## diamond(100)-(2×1), with one H on each dimer atom, etch step (*C)CH3 → *CH + CH2(g) (CH2 leaving; once the site has reacted with 2 H2), in-plane cell area of 1.01 nm²
r2SCAN+rVV10 results
remark: may include the relief of strain in an etched pit
length of the newly formed C–H bond in the product: 1.06 Å